First-principles data

B grain-boundary diffusion in fcc Rh along the Σ5 (310)[001] symmetric tilt boundary
functional: r²SCAN
remark: this method missed its lab check
activation energy including any defect formation (along [001]): 1.12 eV
activation energy including any defect formation (along [1-30]): 0.96 eV
activation energy in the easiest direction minus the bulk's: -1.20 eV
activation energy in the easiest direction minus the bulk's, plus the segregation energy: -2.28 eV

boundary diffusion of Hf in fcc Ir along the Σ11 (113)[1-10] symmetric tilt boundary
functional: RPBE
remark: the same calculation in r2SCAN missed its lab check
activation energy including any defect formation (along [1-10]): 2.71 eV
activation energy including any defect formation (along [33-2]): 3.57 eV
activation energy in the easiest direction minus the bulk's: -1.20 eV
activation energy in the easiest direction minus the bulk's, plus the segregation energy: -1.51 eV